| compound | space group | system | theory | remark | result | lab value |
|---|---|---|---|---|---|---|
| Cd₅HgS₄Te₂ | P1, triclinic | substitutional Cl impurity at the S site (site 3 of 4), 1 in 16 | HSE | - | calculated widest gap in the density of states around EF 0.771 eV; calculated energy separation between the highest filled and lowest empty states 0.000 eV | - |
| Pb7STe6 | P-1 | Al substituting for Pb (site 4 of 4), 1 in 14 | HSE | - | calculated widest gap in the density of states around EF 0.873 eV; calculated energy separation between the highest filled and lowest empty states 0.000 eV | - |
| Ca₂Nb₂O₇ | Fd-3m, cubic | substitutional Rh impurity at the Nb site, 1 in 8 | DD-r²SCANH | - | calculated widest gap in the density of states around EF 1.456 eV; calculated energy separation between the highest filled and lowest empty states 0.719 eV; net spin magnetization integrated over the cell 2 μB; maximum spin magnetic moment on a single atom 1.092 μB | undoped Ca2Nb2O7 (phase not stated): band gap 4.3 eV (powder) |
| In₂Ga₃Al₃N₈ | Cm, monoclinic | neutral N vacancy defect (site 1 of 8), 32-atom cell | GGA-PBEsol | - | calculated widest gap in the density of states around EF 1.238 eV; calculated energy separation between the highest filled and lowest empty states 0.000 eV | - |
| CsRb₂IrO₄ | I-4m2, tetragonal | - | HSE | doubtful | calculated widest gap in the density of states around EF 1.572 eV | - |
| stannite-type Cu₂ZnGeTe₄ | - | substitutional Sn impurity at the Ge site, 1 in 4 | HSE | - | calculated widest gap in the density of states around EF 0.499 eV; calculated energy separation between the highest filled and lowest empty states 0.499 eV | - |
| Cd2SnO4 | Pbam | Pb substituting for Cd, 1 in 8 | r²SCAN | - | calculated widest gap in the density of states around EF 1.217 eV; calculated energy separation between the highest filled and lowest empty states 1.217 eV | - |
| SrLaAgSe₃ | C2/m, monoclinic | neutral La vacancy defect, 36-atom cell | GGA-PBEsol | - | calculated widest gap in the density of states around EF 0.803 eV; calculated energy separation between the highest filled and lowest empty states 0.000 eV | - |
| Mg₃CdSn₂O₆ | Pm, monoclinic | - | sX-LDA | - | calculated widest gap in the density of states around EF 1.742 eV; calculated energy separation between the highest filled and lowest empty states 1.742 eV | - |
| SiS₂ | P2₁/c, monoclinic | - | HSE06+D3(BJ) | - | calculated widest gap in the density of states around EF 3.920 eV; calculated energy separation between the highest filled and lowest empty states 3.920 eV | - |
| hexagonal YGaO3 | P63cm | Pb substituting for Ga, 1 in 6 | DSH | - | calculated widest gap in the density of states around EF 2.105 eV; calculated energy separation between the highest filled and lowest empty states 0.000 eV | - |
| Rb₄SSe | R-3m, rhombohedral | neutral Se-on-S antisite defect, 24-atom cell | HSE | - | calculated widest gap in the density of states around EF 2.744 eV; calculated energy separation between the highest filled and lowest empty states 2.744 eV | - |